Computed values

a (110)-oriented Zn2SnO4 surface (space group Cmmm, No. 65) (9.6 Å thick layer) was studied in HSE, where its mean nearest-neighbour distance equals 1.938 Å, its separation of the film's two opposite outermost atomic planes equals 7.370 Å and its closest atom–atom distance equals 1.889 Å.
Neutral antisite Ta on the Te sublattice in K3TaSeTe3 (space group R3m, No. 160) (periodic cell with 32 atoms) was studied in HSE, where its average outward movement of the atoms coordinating the defect site equals -0.884 Å and its max. displacement of host atoms equals 1.128 Å.